First-principles data

[rev-vdW-DF2] adsorbed RhCl(CO)2 on Rh(211) with preadsorbed CO at 7.5 per nm², surface cell area 1.07 nm²: net charge of the adsorbed species by Bader analysis = -0.23 e, ΔΦ (after minus before adsorption) = 0.24 eV, largest harmonic frequency of the adsorbed species = 2035 cm-1
[rev-vdW-DF2] SiH2Cl adsorbed on Si-terminated C54-TiSi2(111) precovered with 10.3 CH3 per nm², 1.36 nm² cell (remark: the surface itself rearranges; the layer has a lower arrangement that the search missed; may include a further rebuilding of the surface): net charge of the adsorbed species by Bader analysis = -0.45 e, ΔΦ (after minus before adsorption) = 0.33 eV, largest harmonic frequency of the adsorbed species = 2187 cm-1